BiInSe [Pnma]
functional: r²SCAN+rVV10
mass density: 7.27 g/cm3
ΔE vs. competing phases: -17 meV/atom
crystal binding energy relative to isolated atoms: 3.08 eV per atom